{"compound": "FePdCl6", "space_group": "C2", "method": "r2SCAN+U+rVV10", "remark": "the magnetic order is undecided", "site magnetic moment (max.) [μB]": 3.81, "magnetic polarization J [T]": 0.21, "energy change from FM to the most stable non-FM ordering [meV per magnetic atom]": 0.3}
{"compound": "monoclinic K3GdF6", "space_group": "P2_1/m", "method": "r2SCAN+rVV10", "remark": "the magnetic order is undecided", "site magnetic moment (max.) [μB]": 6.83, "magnetic polarization J [T]": 0.52, "energy change from FM to the most stable non-FM ordering [meV per magnetic atom]": 0.0}
{"compound": "orthorhombic Cs2CoCrS4", "space_group": "Fddd", "method": "r2SCAN+rVV10", "site magnetic moment (max.) [μB]": 2.14, "magnetic polarization J [T]": 0.00, "energy change from FM to the most stable non-FM ordering [meV per magnetic atom]": -66}
{"compound": "cubic ZrVF6", "space_group": "Fm-3m", "method": "r2SCAN+rVV10", "site magnetic moment (max.) [μB]": 2.20, "magnetic polarization J [T]": 0.00, "energy change from FM to the most stable non-FM ordering [meV per magnetic atom]": -7}